Calculated properties

HfMgMn2 (space group Pmc21, #26) | r2SCAN | magnetic moment per atom: 0.0 μ_B/atom
Au2PdV2 (space group Immm, #71) | r2SCAN | magnetic moment per atom: 0.0 μ_B/atom
ilmenite-type NiMnO3 (space group R-3) | r²SCAN+U | magnetic moment per atom: 0.2 μ_B/atom; vs observed: saturation moment per atom = 0.14 μB (ilmenite, approximate, per formula unit)
SiVZr2 (space group Pbcm, #57) | r2SCAN (remark: the magnetic order is undecided) | magnetic moment per atom: 0.0 μ_B/atom
LaSiSr2 (space group P21/c, #14) | r2SCAN | magnetic moment per atom: 0.1 μ_B/atom
C2N2Se2 (space group P212121, #19) | r²SCAN+rVV10 | magnetic moment per atom: 0.0 μ_B/atom
S2SeTi2 (space group C2/m, #12) | HSE06+D3 (remark: the magnetic order is undecided) | magnetic moment per atom: 0.0 μ_B/atom
STl2 (space group P63/mmc, #194) | r²SCAN+rVV10 | magnetic moment per atom: 0.0 μ_B/atom
NbRuS4 (space group C2/m) | r2SCAN | magnetic moment per atom: 0.0 μ_B/atom
Fe3Ge4W (space group R3, #146) | r²SCAN+rVV10 | magnetic moment per atom: 0.9 μ_B/atom
IrLiMn2Pt2 (space group P4/mmm, #123) | r2SCAN (remark: the magnetic order is undecided) | magnetic moment per atom: 0.0 μ_B/atom
HfZnSi2 (space group P42/mmc) | r2SCAN | magnetic moment per atom: 0.0 μ_B/atom